Computed values

1. amorphous InGaZnO4 with a low mass density of 5.24 g cm⁻³, In atom (bonded to 5 O; 3.88 Å from the defect) at an O vacancy holding one H (charge +1; as H on metal; the missing O was bonded to 1 In, 1 Ga and 1 Zn; nearest metals Zn at 1.9 Å, In at 2.2 Å, Zn at 2.7 Å, Ga at 2.9 Å and In at 3.2 Å): LAK on r2SCAN geometries (remark: such values missed their lab check, which had only other elements; a learned potential made the glass) quadrupole coupling constant C_Q of ¹¹⁵In 347 MHz